Relaxed structures from a DFT study of these cases:
- bis(ethylcyclopentadienyl)ruthenium adsorbed on a full inhibitor layer of phenylphosphonic acid (bound by PhPO3H2 + OH* → PC6H6O3* + H2O; 3.4 per nm²) on amorphous SiO2 with 4.1 OH per nm²
- the reaction [C6H5O3P]H* + Ru(EtCp)2 → [C6H5O3P]Ru(EtCp)* + EtCpH (Ru(EtCp)2 = bis(ethylcyclopentadienyl)ruthenium) at a full inhibitor layer of phenylphosphonic acid (bound by PhPO3H2 + OH* → PC6H6O3* + H2O; 3.4 per nm²) on amorphous SiO2 with 4.1 OH per nm²
- the reaction O-H* + Ru(EtCp)2 → O-Ru(EtCp)* + EtCpH (Ru(EtCp)2 = bis(ethylcyclopentadienyl)ruthenium) at a full inhibitor layer of phenylphosphonic acid (bound by PhPO3H2 + OH* → PC6H6O3* + H2O; 3.4 per nm²) on amorphous SiO2 with 4.1 OH per nm²
- bis(ethylcyclopentadienyl)ruthenium adsorbed on a full inhibitor layer of phenylphosphonic acid (bound by PhPO3H2 + OH* → PC6H6O3* + H2O; 3.4 per nm²), less one molecule per cell, on amorphous SiO2 with 4.1 OH per nm²
- the reaction O-H* + Ru(EtCp)2 → O-Ru(EtCp)* + EtCpH (Ru(EtCp)2 = bis(ethylcyclopentadienyl)ruthenium) at a full inhibitor layer of phenylphosphonic acid (bound by PhPO3H2 + OH* → PC6H6O3* + H2O; 3.4 per nm²), less one molecule per cell, on amorphous SiO2 with 4.1 OH per nm²
- the reaction [C6H5O3P]H* + Ru(EtCp)2 → [C6H5O3P]Ru(EtCp)* + EtCpH (Ru(EtCp)2 = bis(ethylcyclopentadienyl)ruthenium) at a full inhibitor layer of phenylphosphonic acid (bound by PhPO3H2 + OH* → PC6H6O3* + H2O; 3.4 per nm²), less one molecule per cell, on amorphous SiO2 with 4.1 OH per nm²

They can include metastable forms and reference structures, such as a clean host or a free molecule. Learned potentials proposed many of the starting structures, and made any amorphous part.

A slab (C38H50O68P4RuSi29), relaxed in r2SCAN+rVV10 with the first 34 atoms held:
190
Lattice="12.0481 0 0 -0.1842 12.0409 0 0 0 32.5" pbc="T T F"
H 6.495 8.504 6
H 1.397 2.37 6.221
H 5.891 4.253 6.189
H 11.44 11.547 6.236
O 0.269 11.591 6.618
O 0.771 2.226 6.933
O 8.161 3.645 7.092
H 10.633 4.226 7.212
Si 6.606 3.958 7.436
Si 6.571 8.685 7.449
Si 0.771 0.764 7.654
O 7.192 10.182 7.744
H 2.94 4.14 7.884
Si 9.444 3.98 8.027
O 5.941 2.668 8.148
O 7.549 7.546 8.092
O 5.076 8.57 8.086
O 2.237 0.405 8.21
O 6.488 5.182 8.481
O 9.145 0.083 8.704
O 11.695 0.874 8.784
O 9.067 5.368 8.81
O 3.884 10.753 8.875
O 9.703 2.679 8.951
Si 7.654 6.183 8.968
Si 7.948 10.878 9.001
Si 3.326 0.06 9.347
Si 10.2 1.178 9.301
Si 4.285 9.267 9.312
O 8.806 9.659 9.647
O 2.968 8.441 9.835
O 6.863 11.426 10.101
O 5.329 9.28 10.562
O 2.308 11.819 10.685
Si 3.002 4.297 9.329
O 2.991 5.888 9.496
O 4.471 1.163 9.663
Si 5.357 2.518 9.663
O 4.369 3.743 9.991
O 1.781 3.575 10.116
O 7.313 6.45 10.52
Si 2.843 7.034 10.594
O 6.524 2.634 10.798
O 10.334 1.091 10.906
Si 9.204 9.471 11.208
O 1.395 6.839 11.303
O 10.697 9.998 11.448
O 11.715 3.272 11.543
Si 1.281 3.322 11.638
O 4.128 7.045 11.598
O 9.025 7.958 11.722
Si 7.111 11.475 11.717
O 9.039 3.171 11.778
Si 10.448 2.357 11.923
Si 4.977 8.406 11.928
Si 7.601 2.442 11.994
Si 7.679 7.082 11.954
Si 1.993 0.302 12.123
O 7.932 0.866 12.06
O 8.194 10.36 12.091
O 1.95 1.935 12.191
O 0.302 11.839 12.332
O 6.423 7.966 12.501
O 1.675 4.597 12.58
Si 1.173 6.136 12.755
Si 11.422 10.603 12.753
O 5.897 11.281 12.775
O 3.989 9.288 12.854
O 8.002 5.937 13.034
H 4.29 3.086 13.161
O 0.28 9.379 13.291
O 2.727 11.64 13.26
O 10.74 1.81 13.415
O 11.719 6.125 13.385
O 7.089 2.815 13.487
H 5.757 4.985 13.703
O 1.941 7.189 13.744
O 10.333 11.225 13.807
Si 3.363 10.304 13.946
C 4.112 3.664 14.061
Si 1.158 8.502 14.336
Si 10.239 0.668 14.425
C 4.938 4.735 14.365
Si 5.928 11.35 14.425
Si 8.499 5.815 14.569
H 2.421 2.49 14.675
O 8.716 1.044 14.813
Si 7.348 1.938 14.834
O 9.062 4.318 14.791
O 6.173 0.837 14.904
C 3.061 3.334 14.907
Si 11.274 6.58 14.895
O 9.698 6.882 14.877
O 2.28 9.521 14.877
O 4.52 10.778 14.946
O 7.087 10.393 15.042
O 0.064 7.898 15.371
O 5.561 7.977 15.365
C 4.741 5.45 15.546
H 6.186 8.717 15.49
O 7.31 6.2 15.582
H 7.784 10.755 15.602
H 9.286 4.212 15.742
O 11.119 0.698 15.807
O 11.686 5.387 15.931
C 2.818 4.086 16.048
O 7.221 2.841 16.186
P 5.906 6.645 16.154
H 0.672 10.891 16.315
C 3.672 5.126 16.38
H 1.993 3.829 16.696
P 10.651 0.481 17.309
H 3.557 5.66 17.314
O 9.212 11.601 17.268
H 4.598 0.852 17.384
O 9.719 4.74 17.379
P 11.21 4.883 17.357
H 1.548 6.507 17.376
C 0.776 11.031 17.383
H 8.535 0.118 17.531
H 2.668 10.026 17.488
O 11.964 3.553 17.559
O 5.918 6.752 17.616
P 7.058 2.347 17.708
O 7.376 0.889 17.786
H 11.292 2.759 17.769
C 4.384 1.732 17.981
O 10.342 1.782 17.973
C 1.9 10.553 18.043
H 8.688 3.806 18.099
C 11.848 11.734 18.092
H 2.31 1.258 18.22
C 5.4 2.65 18.268
C 1.045 6.634 18.326
C 3.103 1.952 18.463
O 7.917 3.328 18.534
C 11.853 6.031 18.544
H 4.967 8.597 18.501
H 8.239 7.465 18.591
H 5.96 11.12 18.712
C 5.121 3.783 19.038
H 5.898 4.51 19.23
H 2.594 7.855 19.163
H 9.331 9.869 19.206
C 2.834 3.065 19.254
C 1.628 7.394 19.327
C 5.063 9.179 19.405
C 2.052 10.774 19.408
C 3.841 3.977 19.541
C 5.612 10.493 19.52
C -0.049 11.944 19.468
H 1.829 3.228 19.626
C 8.387 7.873 19.58
C 11.191 6.208 19.759
H 10.223 5.75 19.922
C 8.95 9.143 19.91
H 2.943 10.425 19.913
H 11.437 0.473 20.009
H 3.628 4.854 20.141
C 1.076 11.462 20.118
C 0.965 7.573 20.538
Ru 6.879 9.077 20.586
C 11.769 6.991 20.749
C 4.745 8.722 20.725
H 6.946 0.61 20.752
H 4.493 1.22 20.804
C 8.01 7.232 20.799
H 7.55 6.258 20.882
C 5.647 10.858 20.906
H 4.322 7.762 20.979
H 1.207 11.646 21.178
H 1.42 8.181 21.312
C 8.912 9.305 21.334
C 6.258 0.137 21.459
H 9.465 11.345 21.478
C 5.102 9.758 21.647
C 5.065 1.059 21.719
H 11.236 7.152 21.678
H 11.541 9.922 21.815
C 8.335 8.11 21.879
H 5.391 2.034 22.088
C 9.46 10.454 22.114
H 6.63 12.024 22.389
H 4.393 0.622 22.462
C 10.87 10.173 22.638
H 4.982 9.722 22.72
H 8.174 7.915 22.93
H 8.795 10.677 22.954
H 11.279 11.038 23.166
H 10.862 9.329 23.332

A slab (C24H32O68P4Si29), relaxed in r2SCAN+rVV10 with the first 34 atoms held:
157
Lattice="12.0481 0 0 -0.1842 12.0409 0 0 0 30" pbc="T T F"
H 6.495 8.504 6
H 1.397 2.37 6.221
H 5.891 4.253 6.189
H 11.44 11.547 6.235
O 0.269 11.591 6.618
O 0.771 2.226 6.933
O 8.161 3.645 7.092
H 10.633 4.226 7.212
Si 6.606 3.958 7.436
Si 6.571 8.685 7.449
Si 0.771 0.764 7.654
O 7.192 10.182 7.744
H 2.94 4.14 7.884
Si 9.444 3.98 8.027
O 5.941 2.668 8.148
O 7.549 7.546 8.092
O 5.076 8.57 8.086
O 2.237 0.405 8.21
O 6.488 5.182 8.481
O 9.145 0.083 8.704
O 11.695 0.874 8.784
O 9.067 5.368 8.81
O 3.884 10.753 8.875
O 9.703 2.679 8.951
Si 7.654 6.183 8.968
Si 7.948 10.878 9.001
Si 3.326 0.06 9.346
Si 10.2 1.178 9.301
Si 4.285 9.267 9.312
O 8.806 9.659 9.647
O 2.968 8.441 9.835
O 6.863 11.426 10.101
O 5.329 9.28 10.562
O 2.308 11.819 10.685
Si 3 4.294 9.33
O 2.972 5.886 9.493
O 4.469 1.166 9.663
Si 5.355 2.521 9.66
O 4.372 3.75 9.987
O 1.792 3.555 10.124
O 7.311 6.458 10.514
Si 2.84 7.031 10.595
O 6.535 2.642 10.776
O 10.338 1.098 10.907
Si 9.21 9.479 11.211
O 1.404 6.811 11.329
O 10.697 10.01 11.481
O 11.735 3.273 11.561
O 4.135 7.037 11.587
Si 1.305 3.304 11.651
O 9.029 7.964 11.72
Si 7.113 11.48 11.714
O 9.045 3.17 11.78
Si 10.458 2.362 11.928
Si 7.683 7.087 11.945
Si 4.983 8.399 11.922
Si 7.596 2.458 11.983
Si 2.009 0.288 12.135
O 7.911 0.878 12.073
O 8.206 10.376 12.091
O 1.968 1.921 12.218
O 0.324 11.816 12.364
O 6.433 7.975 12.488
O 1.74 4.567 12.596
Si 1.218 6.1 12.787
Si 11.423 10.599 12.795
O 5.895 11.257 12.761
O 3.997 9.265 12.863
O 7.997 5.931 13.01
O 0.252 9.353 13.338
O 2.757 11.624 13.259
O 10.756 1.811 13.414
O 7.05 2.848 13.465
O 11.785 6.031 13.465
O 1.972 7.184 13.749
O 10.359 11.244 13.866
Si 3.38 10.287 13.951
H 3.643 3.269 14.086
H 5.579 4.771 14.311
Si 1.168 8.477 14.353
Si 5.936 11.357 14.405
Si 10.254 0.7 14.455
Si 8.544 5.743 14.516
O 9.142 4.248 14.64
O 6.162 0.853 14.85
O 8.72 1.083 14.81
Si 7.339 1.956 14.799
O 9.716 6.84 14.849
C 3.661 4.01 14.877
Si 11.292 6.534 14.944
O 2.29 9.509 14.875
O 4.546 10.759 14.947
C 4.752 4.856 15.005
O 7.153 10.47 15.022
O 5.926 8.05 15.32
O 0.101 7.843 15.403
H 6.501 8.837 15.425
H 9.337 4.092 15.596
O 7.362 5.996 15.578
H 7.769 10.876 15.645
H 1.744 3.446 15.68
O 11.135 0.804 15.836
C 2.597 4.111 15.766
C 4.795 5.791 16.041
O 11.587 5.378 16.066
O 7.178 2.848 16.154
P 6.218 6.831 16.282
H 0.382 10.596 16.282
C 2.633 5.053 16.788
H 4.591 0.868 16.934
C 3.729 5.889 16.932
O 9.526 4.514 17.192
H 2.321 9.469 17.33
C 0.62 10.775 17.323
O 9.275 11.711 17.325
P 10.732 0.553 17.358
H 8.559 0.217 17.536
P 10.918 4.995 17.457
H 1.82 5.099 17.496
O 7.362 0.856 17.699
C 4.328 1.609 17.679
P 6.985 2.304 17.652
O 6.546 7.186 17.668
H 2.282 1 17.777
H 3.782 6.594 17.754
H 8.918 6.997 17.856
C 1.707 10.144 17.913
O 10.542 1.835 18.09
H 11.359 2.993 18.094
H 8.543 3.776 18.062
O 11.848 3.926 18.068
C -0.151 11.671 18.062
C 3.033 1.677 18.163
C 5.297 2.493 18.164
O 7.79 3.281 18.53
C 10.916 6.439 18.483
C 9.784 7.259 18.453
C 4.958 3.441 19.131
C 2.703 2.598 19.152
C 9.746 8.401 19.242
H 8.864 9.03 19.22
C 2.025 10.406 19.24
C -0.052 6.753 19.311
H 0.812 6.099 19.352
C 0.161 11.915 19.403
H 1.69 2.64 19.533
H 5.709 4.131 19.493
C 3.662 3.479 19.631
H 2.89 9.932 19.688
H 11.799 0.581 19.969
C 1.248 11.282 19.987
C -0.106 7.89 20.102
C 10.821 8.714 20.063
H 3.404 4.204 20.394
H 10.786 9.601 20.685
H 0.724 8.134 20.753
H 1.503 11.492 21.019

A slab (C24H32O68P4Si29), relaxed in r2SCAN+rVV10 with the first 34 atoms held:
157
Lattice="12.0481 0 0 -0.1842 12.0409 0 0 0 30" pbc="T T F"
H 6.495 8.504 6
H 1.397 2.37 6.221
H 5.891 4.253 6.189
H 11.44 11.547 6.236
O 0.269 11.591 6.618
O 0.771 2.226 6.933
O 8.161 3.645 7.092
H 10.633 4.226 7.212
Si 6.606 3.958 7.436
Si 6.571 8.685 7.449
Si 0.771 0.764 7.654
O 7.192 10.182 7.744
H 2.94 4.14 7.884
Si 9.444 3.98 8.027
O 5.941 2.668 8.148
O 7.549 7.546 8.092
O 5.076 8.57 8.086
O 2.237 0.405 8.21
O 6.488 5.182 8.481
O 9.145 0.083 8.704
O 11.695 0.874 8.784
O 9.067 5.368 8.81
O 3.884 10.753 8.875
O 9.703 2.679 8.951
Si 7.654 6.183 8.968
Si 7.948 10.878 9.001
Si 3.326 0.06 9.346
Si 10.2 1.178 9.301
Si 4.285 9.267 9.312
O 8.806 9.659 9.647
O 2.968 8.441 9.835
O 6.863 11.426 10.101
O 5.329 9.28 10.562
O 2.308 11.819 10.685
Si 3.012 4.3 9.33
O 3.032 5.894 9.474
O 4.475 1.16 9.66
Si 5.366 2.512 9.673
O 4.374 3.736 9.995
O 1.785 3.614 10.136
O 7.326 6.438 10.531
Si 2.856 7.028 10.581
O 6.509 2.616 10.84
O 10.323 1.091 10.903
Si 9.189 9.464 11.211
O 1.406 6.814 11.271
O 10.678 9.996 11.436
O 11.691 3.281 11.515
Si 1.256 3.332 11.644
O 4.131 7.043 11.597
O 9.014 7.957 11.743
Si 7.102 11.483 11.708
O 9.02 3.169 11.8
Si 10.434 2.359 11.918
Si 4.971 8.41 11.925
Si 7.591 2.427 12.043
Si 7.672 7.072 11.972
Si 1.977 0.305 12.116
O 7.95 0.854 12.073
O 8.166 10.346 12.103
O 1.922 1.937 12.179
O 0.29 11.833 12.314
O 6.417 7.971 12.5
O 1.622 4.592 12.619
Si 1.142 6.145 12.729
Si 11.422 10.589 12.736
O 5.858 11.319 12.729
H 4.213 3.352 12.798
O 3.981 9.299 12.838
O 7.964 5.958 13.095
O 0.287 9.364 13.247
O 11.661 6.213 13.288
O 2.711 11.65 13.259
O 10.755 1.803 13.394
H 5.362 5.419 13.468
O 7.114 2.756 13.56
O 1.916 7.174 13.735
C 4.195 3.661 13.837
O 10.325 11.198 13.792
Si 3.343 10.305 13.935
C 4.848 4.824 14.213
Si 1.145 8.502 14.321
Si 10.306 0.655 14.423
Si 5.923 11.292 14.38
H 3.022 1.984 14.487
Si 8.46 5.826 14.634
H 7.915 10.22 14.6
C 3.527 2.893 14.785
Si 11.275 6.593 14.836
O 6.255 0.739 14.942
O 8.795 1.007 14.854
Si 7.408 1.862 14.896
O 9 4.323 14.854
O 9.698 6.854 14.924
O 2.269 9.514 14.851
O 7.006 10.207 14.917
O 4.51 10.77 14.932
O 5.392 7.803 15.258
O 0.036 7.913 15.346
H 6.008 8.561 15.292
C 4.856 5.208 15.555
O 11.283 0.709 15.72
O 11.837 5.36 15.744
O 7.317 6.28 15.68
H 9.347 4.219 15.771
C 3.502 3.291 16.114
P 5.828 6.572 16.161
O 7.286 2.713 16.289
C 4.182 4.438 16.5
H 1.863 0.367 16.667
H 2.963 2.714 16.852
O 0.234 3.248 16.874
P 11.556 4.585 17.084
P 11.08 0.236 17.231
H 2.102 5.797 17.175
C 1.482 11.499 17.229
O 10.078 4.482 17.309
H 3.543 10.923 17.324
O 9.593 11.462 17.313
H 11.83 2.466 17.439
H 4.211 4.736 17.538
H 8.713 12.006 17.508
O 5.736 6.761 17.611
C 2.53 10.678 17.615
C 0.17 11.148 17.559
O 7.705 0.675 17.726
P 7.395 2.13 17.786
H 9.128 3.539 18.032
H 5.086 0.472 18.132
O 11.145 1.457 18.089
C 1.685 5.832 18.174
C 2.277 9.52 18.34
C -0.084 9.98 18.277
C 0.366 5.429 18.393
O 8.393 3.049 18.519
H 10.945 9.711 18.524
H 3.103 8.883 18.632
C 4.906 1.39 18.677
C 5.873 2.396 18.661
C 0.973 9.173 18.67
H 3.501 6.544 19.055
C 2.471 6.253 19.236
H 0.772 8.271 19.231
H 2.982 0.788 19.409
C 3.735 1.566 19.402
C 5.677 3.568 19.395
H 6.427 4.348 19.383
C 11.869 5.484 19.676
H 10.846 5.169 19.842
C 3.536 2.738 20.125
C 4.512 3.729 20.13
C 1.929 6.298 20.517
H 2.622 2.877 20.689
H 4.364 4.634 20.705
C 0.606 5.928 20.735
H 2.537 6.633 21.35
H 0.185 5.977 21.731

A slab (C24H32O68P4Si29), relaxed in r2SCAN+rVV10 with the first 34 atoms held:
157
Lattice="12.0481 0 0 -0.1842 12.0409 0 0 0 30" pbc="T T F"
H 6.495 8.504 6
H 1.397 2.37 6.221
H 5.891 4.253 6.189
H 11.44 11.547 6.236
O 0.269 11.591 6.618
O 0.771 2.226 6.933
O 8.161 3.645 7.092
H 10.633 4.226 7.212
Si 6.606 3.958 7.436
Si 6.571 8.685 7.449
Si 0.771 0.764 7.654
O 7.192 10.182 7.744
H 2.94 4.14 7.884
Si 9.444 3.98 8.027
O 5.941 2.668 8.148
O 7.549 7.546 8.092
O 5.076 8.57 8.086
O 2.237 0.405 8.21
O 6.488 5.182 8.481
O 9.145 0.083 8.704
O 11.695 0.874 8.784
O 9.067 5.368 8.81
O 3.884 10.753 8.875
O 9.703 2.679 8.951
Si 7.654 6.183 8.968
Si 7.948 10.878 9.001
Si 3.326 0.06 9.346
Si 10.2 1.178 9.301
Si 4.285 9.267 9.312
O 8.806 9.659 9.647
O 2.968 8.441 9.835
O 6.863 11.426 10.101
O 5.329 9.28 10.562
O 2.308 11.819 10.685
Si 3.006 4.297 9.33
O 3.043 5.892 9.462
O 4.477 1.157 9.66
Si 5.362 2.512 9.668
O 4.367 3.731 9.996
O 1.779 3.619 10.144
O 7.328 6.439 10.53
Si 2.866 7.023 10.57
O 6.519 2.63 10.815
O 10.327 1.091 10.904
Si 9.188 9.469 11.215
O 1.415 6.808 11.253
O 11.701 3.262 11.549
O 10.671 10.012 11.457
O 4.139 7.038 11.588
Si 1.265 3.327 11.658
O 9.012 7.962 11.748
Si 7.096 11.488 11.704
O 9.027 3.165 11.809
Si 10.437 2.344 11.938
Si 4.969 8.409 11.925
O 7.946 0.859 12.042
Si 7.59 2.431 12.02
Si 7.672 7.071 11.972
Si 1.988 0.304 12.122
O 8.16 10.349 12.111
O 1.947 1.937 12.187
O 0.295 11.844 12.318
O 6.42 7.977 12.495
O 1.633 4.595 12.623
Si 1.152 6.148 12.712
O 5.85 11.326 12.724
H 4.176 3.409 12.788
O 3.975 9.286 12.847
Si 11.432 10.6 12.751
O 7.96 5.953 13.092
O 11.664 6.231 13.243
O 0.308 9.374 13.24
O 2.717 11.634 13.261
O 10.739 1.783 13.418
H 5.266 5.51 13.447
O 7.067 2.746 13.523
O 1.926 7.179 13.719
C 4.209 3.687 13.835
O 10.36 11.194 13.837
Si 3.34 10.292 13.95
C 4.829 4.87 14.204
Si 1.151 8.499 14.316
Si 10.258 0.646 14.45
H 7.853 10.152 14.363
Si 5.91 11.287 14.373
H 3.185 1.921 14.51
Si 8.489 5.778 14.615
O 8.712 0.952 14.759
C 3.656 2.852 14.799
O 9.043 4.276 14.778
Si 11.294 6.573 14.804
Si 7.362 1.846 14.851
O 9.718 6.81 14.916
O 2.264 9.511 14.88
O 7.042 10.228 14.88
O 4.516 10.736 14.943
O 6.203 0.731 14.956
O 5.481 7.781 15.206
O 0.041 7.894 15.325
H 6.069 8.558 15.259
H 9.472 4.088 15.645
C 4.903 5.215 15.554
O 11.89 5.33 15.663
O 7.373 6.218 15.698
O 11.073 0.76 15.828
C 3.707 3.206 16.14
P 5.884 6.57 16.147
O 7.267 2.726 16.219
O 0.629 3.161 16.278
C 4.333 4.384 16.515
H 0.824 2.313 16.812
P 11.794 4.299 16.84
H 9.089 10.846 16.752
H 3.272 2.559 16.892
H 2.136 5.863 16.972
O 10.362 3.973 17.114
C 9.841 10.202 17.198
P 11.606 0.397 17.273
H 8.518 8.515 17.31
O 0.967 0.856 17.397
C 9.508 8.897 17.529
C 11.117 10.697 17.495
H 4.403 4.666 17.556
O 5.801 6.805 17.59
H 5.632 0.118 17.7
O 8.254 0.975 17.745
P 7.493 2.256 17.734
H 9.057 3.714 18.023
C 1.776 5.734 17.986
H 9.688 1.05 18.112
C 0.003 9.878 18.128
C 0.586 5.038 18.222
C 10.439 8.088 18.172
C 5.201 0.907 18.303
O 10.696 1.15 18.278
O 8.174 3.474 18.423
H 10.17 7.074 18.449
H 0.987 10.267 18.361
C 5.913 2.091 18.518
C 11.705 8.576 18.471
H 3.182 11.896 18.652
C 3.937 0.753 18.852
H 3.436 6.774 18.855
C 2.503 6.254 19.047
H 0.377 7.943 18.973
C 5.375 3.099 19.319
H 5.93 4.014 19.482
C 0.118 4.874 19.526
C 3.391 1.766 19.633
H 11.247 4.329 19.706
C 4.114 2.928 19.878
H 2.394 1.65 20.041
C 2.029 6.094 20.347
H 3.688 3.713 20.49
C 0.841 5.41 20.586
H 2.591 6.504 21.177
H 0.477 5.291 21.599

A slab (C24H32O68P4Si29), relaxed in r2SCAN+rVV10 with the first 34 atoms held:
157
Lattice="12.0481 0 0 -0.1842 12.0409 0 0 0 30" pbc="T T F"
H 6.495 8.504 6
H 1.397 2.37 6.221
H 5.891 4.253 6.189
H 11.44 11.547 6.236
O 0.269 11.591 6.618
O 0.771 2.226 6.933
O 8.161 3.645 7.092
H 10.633 4.226 7.212
Si 6.606 3.958 7.436
Si 6.571 8.685 7.449
Si 0.771 0.764 7.654
O 7.192 10.182 7.744
H 2.94 4.14 7.884
Si 9.444 3.98 8.027
O 5.941 2.668 8.148
O 7.549 7.546 8.092
O 5.076 8.57 8.086
O 2.237 0.405 8.21
O 6.488 5.182 8.481
O 9.145 0.083 8.704
O 11.695 0.874 8.784
O 9.067 5.368 8.81
O 3.884 10.753 8.875
O 9.703 2.679 8.951
Si 7.654 6.183 8.968
Si 7.948 10.878 9.001
Si 3.326 0.06 9.346
Si 10.2 1.178 9.301
Si 4.285 9.267 9.312
O 8.806 9.659 9.647
O 2.968 8.441 9.835
O 6.863 11.426 10.101
O 5.329 9.28 10.562
O 2.308 11.819 10.685
Si 3.002 4.298 9.332
O 3.025 5.892 9.472
O 4.476 1.159 9.661
Si 5.362 2.515 9.669
O 4.366 3.735 9.994
O 1.778 3.612 10.146
O 7.328 6.445 10.529
Si 2.859 7.026 10.58
O 6.519 2.637 10.815
O 10.334 1.093 10.903
Si 9.194 9.471 11.213
O 1.415 6.813 11.282
O 10.681 10.011 11.442
O 11.711 3.263 11.565
O 4.139 7.04 11.592
Si 1.276 3.326 11.665
O 9.017 7.964 11.749
Si 7.102 11.487 11.704
O 9.034 3.165 11.807
Si 10.444 2.343 11.941
Si 4.97 8.411 11.925
O 7.951 0.86 12.026
Si 7.596 2.432 12.016
Si 7.672 7.077 11.97
Si 1.997 0.309 12.123
O 8.173 10.354 12.111
O 1.964 1.941 12.194
O 0.3 11.856 12.311
O 6.423 7.986 12.493
O 1.658 4.592 12.627
Si 1.164 6.139 12.739
Si 11.456 10.594 12.728
O 5.863 11.322 12.731
O 3.977 9.288 12.849
H 4.146 3.342 12.893
O 7.954 5.958 13.088
O 0.359 9.374 13.182
O 11.682 6.191 13.295
O 2.726 11.639 13.261
O 10.744 1.768 13.416
O 7.076 2.731 13.524
H 5.249 5.452 13.52
O 1.933 7.175 13.745
O 10.391 11.166 13.834
C 4.194 3.631 13.936
Si 3.345 10.297 13.951
C 4.819 4.817 14.286
Si 1.161 8.513 14.3
Si 10.27 0.618 14.436
H 7.862 10.143 14.388
Si 5.92 11.275 14.381
H 3.179 1.872 14.643
Si 8.503 5.763 14.601
O 8.717 0.901 14.726
O 9.091 4.271 14.712
Si 7.385 1.82 14.841
Si 11.29 6.603 14.834
C 3.655 2.805 14.917
O 9.709 6.82 14.915
O 2.266 9.523 14.882
O 7.042 10.208 14.89
O 4.522 10.732 14.947
O 6.216 0.719 14.967
O 5.51 7.724 15.212
O 0.013 7.957 15.292
H 6.082 8.512 15.268
H 9.508 4.044 15.579
C 4.912 5.175 15.631
O 7.389 6.14 15.709
O 11.061 0.738 15.827
O 11.89 5.454 15.812
O 0.624 3.195 16.054
O 7.343 2.694 16.214
P 5.916 6.532 16.179
C 3.727 3.17 16.254
H 0.896 2.341 16.548
C 4.357 4.353 16.61
P 11.791 4.235 16.788
H 3.303 2.528 17.017
O 10.36 3.858 17.004
H 9.282 10.733 16.967
P 11.755 0.426 17.208
O 1.106 0.932 17.188
H 2.083 5.843 17.247
C 10.111 10.146 17.349
C 11.38 10.721 17.49
H 4.446 4.644 17.648
O 5.865 6.805 17.617
H 8.914 8.39 17.647
H 5.694 12.032 17.638
O 8.456 1.011 17.738
P 7.607 2.233 17.725
C 9.898 8.834 17.749
H 9.075 3.755 17.994
C 0.38 9.976 18.027
H 9.89 1.098 18.115
H 1.359 10.429 18.131
C 1.714 5.512 18.211
C 5.399 0.74 18.258
O 10.903 1.16 18.277
C 0.557 4.732 18.288
C 10.943 8.101 18.303
O 8.206 3.497 18.411
C 0.157 8.668 18.436
C 6.041 1.957 18.505
H 10.772 7.083 18.637
H 3.459 11.604 18.585
C 4.15 0.494 18.804
H 0.966 8.091 18.862
C 5.445 2.907 19.335
H 3.291 6.468 19.3
C 2.389 5.87 19.369
H 5.948 3.847 19.528
C 0.081 4.303 19.528
C 3.545 1.449 19.615
H 11.244 3.681 19.581
C 4.2 2.643 19.892
H 2.559 1.263 20.023
H 3.73 3.38 20.531
C 1.901 5.458 20.606
C 0.754 4.674 20.685
H 2.42 5.745 21.512
H 0.383 4.351 21.649
